Simulation summary

r2SCAN meta-GGA run on trigonal La2 Lu3 O9 Y1 (P3m1, #156), neutral V(Y) center, 60-atom supercell (remark: doubtful) finished: total magnetization of the cell = 3 μ_B
r2SCAN+rVV10 run on LaNiGeN (P4/nmm), (100) surface, 3.8 Å film finished: specific surface energy = 1.38 J m⁻²
r2SCAN meta-GGA run on Heusler LiRhGa2, neutral V(Li) center, 64-atom supercell finished: average displacement of first-nearest-neighbor atoms away from the defect site = -0.138 Å, maximum change in position of a host atom = 0.138 Å
SCAN run on cubic Ga1 Ni4 Zr1 (F-43m, #216), neutral V(Ni) center, 24-atom supercell finished: DOS near E_F (about ±0.4 eV) = 0.781 states/eV per atom
r2SCAN+SOC run on cubic Ti1 W3 (Fm-3m, #225), (110) facet, d_slab = 4.4 Å finished: work function = 4.67 eV
r2SCAN meta-GGA run on orthorhombic Ge1 Pd1 S1 (Pca21, #29) finished: a = 5.909 Å, b-axis lattice constant = 5.968 Å, c-axis lattice parameter = 5.872 Å
r2SCAN+SOC run on trigonal Ag2 Pd1 Y3 (P-3m1, #164), Pt(Pd) center, 1 out of 6 finished: DOS near E_F (about ±0.4 eV) = 0.637 states/eV per atom
PBEsol+DMFT run on trigonal Mn3 Se4 Te2 (P3m1, #156) finished: maximum dynamically screened moment of a d shell in the paramagnetic state = 3.277 μ_B, largest instantaneous d-shell magnetic moment = 3.494 μ_B
HSE06 hybrid DFT run on hexagonal Ag6 Ca1 La2 (P6/mmm, #191), (10-10) facet, d_slab = 14.3 Å finished: work function = 3.36 eV
HSE06 hybrid DFT run on orthorhombic Mg2 O3 Zn1 (Cmc21, #36), (110) facet, d_slab = 9.8 Å finished: E_vac − E_VBM = 6.91 eV
DFT (PBEsol) run on hexagonal Au1 Si1 Y1 (P-6m2, #187), (11-20) facet, d_slab = 10.7 Å finished: work function = 4.11 eV
r2SCAN+D4 run on CaAg2Se2 (P-3m1) finished: average electron effective mass = 0.14 m0
r2SCAN+D3(BJ)-ATM run on tetragonal Al2 In1 N1 P2 (I-4m2, #119), C(N) center, 1 out of 5 finished: calculated largest gap near E_F = 0.497 eV, calculated highest occupied to lowest unoccupied eigenvalue gap = 0.497 eV
DFT-LDA run on orthorhombic Al2 As3 Ga1 (Pmn21, #31) (remark: doubtful: it includes the strain energy of another functional's geometry) finished: formation enthalpy = -0.44 eV/atom
HSE06 hybrid DFT run on tetragonal O4 Ta1 Y1 (I41md, #109), (110) facet, d_slab = 7.3 Å finished: average nearest-neighbor distance = 1.944 Å, film thickness measured between the outermost atomic centers = 6.931 Å, shortest nearest-neighbor distance = 1.831 Å
DFT (PBEsol) run on HfNiP (P63/mmc), (11-20) surface, 5.5 Å film finished: work function = 4.38 eV